1. cubic MoMn [Fd-3m]: r²SCAN crystal density 8.64 g/cm³, signed distance to the hull of all other phases (positive above) 112 meV atom⁻¹, cohesion energy 4.32 eV atom⁻¹, density of states at the Fermi level 0.81 per eV per atom